HSE06 + spin-orbit coupling predicts that conduction electrons in magnesium mercury telluride (Mg<sub>2</sub>HgTe<sub>3</sub>) (space group Cc) has a highest power factor over relaxation time (with a coefficient of at least 100 microvolt per K, 300 K) of 1.6 ×10¹⁰ W/(m K² s), a highest power factor over relaxation time (with a coefficient of at least 100 microvolt per K, 600 K) of 4.2 ×10¹⁰ W/(m K² s) and a highest power factor over relaxation time (with a coefficient of at least 100 microvolt per K, 900 K) of 16 ×10¹⁰ W/(m K² s). r2SCAN + spin-orbit coupling gives hole carriers in zinc orthosilicate (Zn<sub>2</sub>SiO<sub>4</sub>) (space group R-3) (remark: The holes are so heavy that they may hop rather than move in bands, which the calculation assumes) a highest power factor over relaxation time (300 K) of 5.5 ×10¹⁰ W/(m K² s), a highest power factor over relaxation time (600 K) of 8.2 ×10¹⁰ W/(m K² s) and a highest power factor over relaxation time (900 K) of 8.4 ×10¹⁰ W/(m K² s). r2SCAN + spin-orbit coupling predicts that conduction electrons in cesium gold oxide (Cs<sub>7</sub>Au<sub>5</sub>O<sub>2</sub>) (space group Immm) (remark: The undoped crystal's own electrons and holes change the coefficient by 10 μV/K or more up to 10¹⁸ per cm³ at 900 K, and the second set's often at heavier doping and lower temperature too. Those values hang on the gap, and on giving electrons and holes the same relaxation time. r2SCAN usually makes a gap too narrow. HSE06 gives these bands a gap of 1.71 eV) has a highest power factor over relaxation time (300 K) of 7.7 ×10¹⁰ W/(m K² s), a highest power factor over relaxation time (600 K) of 18 ×10¹⁰ W/(m K² s) and a highest power factor over relaxation time (900 K) of 26 ×10¹⁰ W/(m K² s). HSE06 + spin-orbit coupling gives hole carriers in magnesium gallium aluminum sulfide (MgGaAlS<sub>4</sub>) (space group I-4) a highest power factor over relaxation time (300 K) of 37 ×10¹⁰ W/(m K² s), a highest power factor over relaxation time (600 K) of 39 ×10¹⁰ W/(m K² s) and a highest power factor over relaxation time (900 K) of 41 ×10¹⁰ W/(m K² s). HSE06 + spin-orbit coupling gives electrons in Bi6MoO12 (space group R-3) a highest power factor over relaxation time (300 K) of 13 ×10¹⁰ W/(m K² s), a highest power factor over relaxation time (600 K) of 27 ×10¹⁰ W/(m K² s) and a highest power factor over relaxation time (900 K) of 34 ×10¹⁰ W/(m K² s). r2SCAN + spin-orbit coupling gives conduction electrons in magnesium zinc beryllium oxide (MgZn<sub>2</sub>BeO<sub>4</sub>) (space group I-42m) a highest power factor over relaxation time (300 K) of 2.3 ×10¹⁰ W/(m K² s), a highest power factor over relaxation time (600 K) of 6.5 ×10¹⁰ W/(m K² s) and a highest power factor over relaxation time (900 K) of 12 ×10¹⁰ W/(m K² s). r2SCAN + spin-orbit coupling gives electrons in Pb6Se5 (space group C2/m) (remark: The undoped crystal's own electrons and holes change the coefficient by 10 μV/K or more up to 10²¹ per cm³ at 300 K, up to 10²¹ at 600 K and up to 10²¹ at 900 K, and the second set's often at heavier doping and lower temperature too. Those values hang on the overlap, and on giving electrons and holes the same relaxation time. r2SCAN can close a real gap. HSE06 gives these bands no gap) a highest power factor over relaxation time (300 K) of 8.2 ×10¹⁰ W/(m K² s), a highest power factor over relaxation time (600 K) of 15 ×10¹⁰ W/(m K² s) and a highest power factor over relaxation time (900 K) of 12 ×10¹⁰ W/(m K² s). HSE06 + spin-orbit coupling gives holes in hexagonal BiPO4 (space group P3121) a highest power factor over relaxation time (300 K) of 12 ×10¹⁰ W/(m K² s), a highest power factor over relaxation time (600 K) of 18 ×10¹⁰ W/(m K² s) and a highest power factor over relaxation time (900 K) of 23 ×10¹⁰ W/(m K² s). HSE06 + spin-orbit coupling gives electrons in BaCu2SiTe4 (space group I222) a highest power factor over relaxation time (300 K) of 2.4 ×10¹⁰ W/(m K² s), a highest power factor over relaxation time (600 K) of 6.3 ×10¹⁰ W/(m K² s) and a highest power factor over relaxation time (900 K) of 11 ×10¹⁰ W/(m K² s). r2SCAN + spin-orbit coupling predicts that hole carriers in calcium yttrium telluride (CaY<sub>2</sub>Te<sub>4</sub>) (space group P2/m) (remark: The undoped crystal's own electrons and holes change the coefficient by 10 μV/K or more up to 10¹⁹ per cm³ at 900 K, and the second set's often at heavier doping and lower temperature too. Those values hang on the gap, and on giving electrons and holes the same relaxation time. r2SCAN usually makes a gap too narrow. HSE06 gives these bands a gap of 0.90 eV) has a highest power factor over relaxation time (300 K) of 4.2 ×10¹⁰ W/(m K² s), a highest power factor over relaxation time (600 K) of 13 ×10¹⁰ W/(m K² s) and a highest power factor over relaxation time (900 K) of 23 ×10¹⁰ W/(m K² s). HSE06 + spin-orbit coupling gives hole carriers in Hg<sub>4</sub>Te<sub>2</sub>SeS (space group I-42m) a highest power factor over relaxation time (with a coefficient of at least 100 microvolt per K, 300 K) of 3.1 ×10¹⁰ W/(m K² s), a highest power factor over relaxation time (with a coefficient of at least 100 microvolt per K, 600 K) of 14 ×10¹⁰ W/(m K² s) and a highest power factor over relaxation time (with a coefficient of at least 100 microvolt per K, 900 K) of 31 ×10¹⁰ W/(m K² s). HSE06 + spin-orbit coupling gives hole carriers in AlAgGeTe<sub>4</sub> (space group I-4) a highest power factor over relaxation time (300 K) of 7.0 ×10¹⁰ W/(m K² s), a highest power factor over relaxation time (600 K) of 23 ×10¹⁰ W/(m K² s) and a highest power factor over relaxation time (900 K) of 37 ×10¹⁰ W/(m K² s). HSE06 + spin-orbit coupling predicts that conduction electrons in copper scandium gallium oxide (Cu<sub>2</sub>ScGaO<sub>4</sub>) (space group P-3m1) has a highest power factor over relaxation time (300 K) of 2.9 ×10¹⁰ W/(m K² s), a highest power factor over relaxation time (600 K) of 7.8 ×10¹⁰ W/(m K² s) and a highest power factor over relaxation time (900 K) of 13 ×10¹⁰ W/(m K² s). r2SCAN + spin-orbit coupling predicts that conduction electrons in strontium lutetium oxide (Sr<sub>3</sub>Lu<sub>4</sub>O<sub>9</sub>) (space group R3) has a highest power factor over relaxation time (300 K) of 2.7 ×10¹⁰ W/(m K² s), a highest power factor over relaxation time (600 K) of 7.3 ×10¹⁰ W/(m K² s) and a highest power factor over relaxation time (900 K) of 13 ×10¹⁰ W/(m K² s). HSE06 + spin-orbit coupling gives holes in Sr3BiAs (space group Pmmn) a highest power factor over relaxation time (with a coefficient of at least 100 microvolt per K, 600 K) of 8.5 ×10¹⁰ W/(m K² s). r2SCAN + spin-orbit coupling gives hole carriers in discandium trisulfide (Sc<sub>2</sub>S<sub>3</sub>) (space group C2/m) a highest power factor over relaxation time (300 K) of 8.1 ×10¹⁰ W/(m K² s), a highest power factor over relaxation time (600 K) of 26 ×10¹⁰ W/(m K² s) and a highest power factor over relaxation time (900 K) of 47 ×10¹⁰ W/(m K² s).